Li-Ta co-doped wurtzite GaN with 4.17% Li and 4.17% Ta on the cation sites, no applied stress, one SQS realization with cell contents Ga44Li2Ta2N48, uniformly poled (one domain); r2SCAN meta-GGA (remark: the same calculation in r2SCAN+rVV10 missed its lab check); piezoelectric modulus d33 3.0 pm/V; piezoelectric modulus d31 -1.4 pm/V; piezoelectric modulus d15 -2.8 pm/V; effective d33,f of a film clamped by its substrate, along c 2.24 pm/V